{"formula": "amorphous InGaZnO4", "case": "Zn atom (bonded to 4 O; 3.58 Å from the defect) at an O vacancy holding one H (charge +1; as H on metal; the missing O was bonded to 1 Ga and 2 Zn; nearest metals Ga at 1.7 Å, Zn at 2.2 Å, Zn at 2.3 Å, Ga at 3.2 Å and Ga at 3.4 Å)", "xc": "r²SCAN", "remark": "not checked against measurements; a learned potential made the glass; without the cell's charged background, about 0.2 eV higher per unit of positive charge; with the core hole its sign may differ", "initial-state Zn 1s binding energy relative to the average for zinc in the defect-free film [eV]": -0.07, "initial-state Zn 1s core-level binding energy shift relative to the same atom in the defect-free structure [eV]": -0.02}